First-principles data

MACE-MPA-0 (machine-learned potential) gives carbon replacing nitrogen (C_{N}) (next to 3 Sn) in hexagonal ordered Sn1.5Ge1.5N4 [P-6, hexagonal] (1 out of 16) an energy of substitution of 1.97 eV.
LAK gives monoclinic Ag2Au [C2/c, monoclinic] a DOS within ~0.4 eV of E_F of 0.242 states/eV per atom.
LDA gives Cd4STe3 [Pmm2] a G_Hill of 15.68 GPa, a Young's modulus (Voigt–Reuss–Hill average) of 42.59 GPa, a frequency of the highest optical mode at Γ in the computed cell of 266.3 cm⁻¹, a Hill-averaged Poisson ratio of 0.358, a polycrystalline longitudinal sound velocity of 3.479 km/s and a polycrystalline shear wave velocity of 1.635 km/s.
r2SCAN+D3(BJ) gives phosphorus replacing oxygen (P_{O}) (site 3 of 4) in orthorhombic ZnSiO3 [Imm2, orthorhombic] (1 out of 30) (remark: doubtful: it includes the strain energy of another functional's geometry) an energy of substitution of 6.35 eV.
r²SCAN gives the (110) surface of monoclinic W2Cr5 [C2/m, monoclinic] (8.0 Å thick) (remark: doubtful) a DOS within ~0.2 eV of E_F of 0.953 states/eV per atom.
r²SCAN predicts that a neutral sulfur vacancy (V_{S}) in a sheet of WSTe (supercell size: 36 atoms) (remark: doubtful) has an EA of 3.30 eV.
r²SCAN predicts that a neutral nickel-on-silicon antisite (Ni_{Si}) (4-fold site) in rhombohedral CoNiSi4 [R-3m, rhombohedral] (24-atom cell, chemical potentials of the pure elements) has a ΔE_f of 1.07 eV.
PET-OMat-S (machine-learned potential) predicts that the (100) surface of orthorhombic TiSiO4 [Cmmm, orthorhombic] (6.3 Å thick) has a specific surface energy of 0.40 J m⁻².